Computed values

With r2SCAN, we obtain for a Ti–H defect pair (Ti(Si)–Hᵢ) in β-Si₃N₄ (charge -1, Cs symmetry, local vibrational mode: the 2nd highest of 8) a fractional contribution of the defect's hydrogen atom to the kinetic energy of the mode of 0.94, a fractional contribution to the mode's kinetic energy from the larger contributor of 2 nitrogen atoms 2.06 Å from the defect's hydrogen of 0.03, a mode kinetic energy fraction on N at 2.06 Å from the defect H atom (lower value of 2 such neighbors) of 0.03 and a polar angle θ of the displacement relative to c (defect H) of 5 degrees.
With r2SCAN, we obtain for an Al–H defect pair (Al(In)–Hᵢ) in bixbyite In₂O₃ in No. 206 (charge +1, C1 symmetry, local vibrational mode: the 4th highest of 4, in a phonon gap) a fractional contribution of the defect's aluminum atom to the kinetic energy of the mode of 0.18, a fraction of the mode's kinetic energy on one O atom 1.90 Å from the defect Al atom of 0.14, a proportion of the vibrational mode's kinetic energy carried by an O neighbour 1.99 Å away from the Al of the defect (greatest share of 3 such neighbours) of 0.08, a fraction of the mode's kinetic energy on one O atom 1.95 Å from the defect Al atom of 0.06, a mode KE fraction on one nearby O of 0.05 and a kinetic energy distribution (KED) fraction for the 2nd most contributing of 3 O atoms located 1.99 Å from the defect Al of 0.04.
Calculations on Sn on Hf's site next to interstitial H in monoclinic HfO2 in P21/c (charge +1, C1 symmetry, local vibrational mode: the 2nd highest of 2, a bend or wag of H across its bond to O) with r2SCAN yield a fractional contribution of the defect's hydrogen atom to the kinetic energy of the mode of 0.91 and a fraction of the mode's kinetic energy on one O atom 0.98 Å from the defect H atom of 0.06.
With r2SCAN, we obtain for a C–N defect pair (C(Si)–Nᵢ) in Si (charge 0, C1 symmetry, local vibrational mode: the 5th highest of 5) a fractional contribution of the defect's carbon atom to the kinetic energy of the mode of 0.76, a kinetic energy distribution (KED) fraction for one silicon atom 2.00 Å from the defect's carbon of 0.12, a kinetic energy distribution (KED) fraction for one silicon atom 2.02 Å from the defect's carbon of 0.03, a kinetic energy distribution (KED) fraction for one silicon atom 1.98 Å from the defect's carbon of 0.02 and a tilt of the defect C atom's oscillation direction away from ⟨111⟩ of 11 degrees.
With r2SCAN, we obtain for an Al–Cu defect pair (Al(Si)–Cuᵢ) in alpha-quartz SiO₂ in No. 154 (charge 0, C1 symmetry, local vibrational mode: the only one, mostly of atoms other than the defect's Al, in a phonon gap) a fraction of the mode's kinetic energy on one O atom 1.78 Å from the defect Al atom of 0.47, a modal KE fraction (nearby Si, higher value of 2) of 0.20, a fraction of the mode's kinetic energy on one O atom 1.77 Å from the defect Al atom of 0.14 and a mode kinetic energy fraction on the smaller contributor of 2 nearby Si atoms of 0.07.
Calculations on a B–Cl defect pair (B(C)–Cl(C)) in 4H-SiC (4H polytype, charge +2, Cs symmetry, local vibrational mode: the only one, mainly a stretch of Si-B) with r2SCAN (remark: may lie within the host's longitudinal optical band) yield a fractional contribution of the defect's boron atom to the kinetic energy of the mode of 0.59, a kinetic energy distribution (KED) fraction for one silicon atom 1.85 Å from the defect's boron of 0.13 and a polar angle θ of the displacement relative to c (defect B) of 30 degrees.
Calculations on an O–H defect pair (O(N)–Hᵢ) in GaN (charge 0, Cs symmetry, local vibrational mode: the 4th highest of 4, in a phonon gap) with r2SCAN yield a fractional contribution of the defect's oxygen atom to the kinetic energy of the mode of 0.72, a kinetic energy distribution (KED) fraction for one gallium atom 1.93 Å from the defect's oxygen of 0.05, a kinetic energy distribution (KED) fraction for one gallium atom 1.92 Å from the defect's oxygen of 0.04, a fractional contribution of the defect's hydrogen atom to the kinetic energy of the mode of 0.03, a fraction of the mode's kinetic energy on a Ga atom 1.70 Å from the defect's H atom (larger fraction of 2 such atoms) of 0.02 and a kinetic energy fraction of the mode localized on the smaller contributor of the 2 Ga neighbors at 1.70 Å from the defect H of 0.02.
Calculations on a C–F defect pair (C(Al)–F(O)) in alpha-Al₂O₃ (charge +2, C1 symmetry, local vibrational mode: the 3rd highest of 3, mostly of atoms other than the defect's C and F) with r2SCAN yield a fractional contribution to the mode's kinetic energy from the larger contributor of 2 oxygen atoms 1.30 Å from the defect's carbon of 0.34, a mode kinetic energy fraction on O at 1.30 Å from the defect C atom (lower value of 2 such neighbors) of 0.33 and a fraction of the mode's kinetic energy on one O atom 1.29 Å from the defect C atom of 0.32.
With r2SCAN, we obtain for As on Ga's site next to C on As's site in zinc-blende GaAs in F-43m (charge -1, C3v symmetry, local vibrational mode: the 2nd highest of 2) (remark: the cell may be too small) a fractional contribution of the defect's carbon atom to the kinetic energy of the mode of 0.95 and a tilt of the defect C atom's oscillation direction away from ⟨111⟩ of 0 degrees.